crystal; functional; remark; migration barrier of the Nb self-interstitial (along [1-10]) [eV]
Nb self-diffusion along the Σ3 (112)[1-10] symmetric tilt grain boundary in bcc Nb; RPBE; "the same calculation in r2SCAN missed its lab check; may depend on the cell's width"; 1.00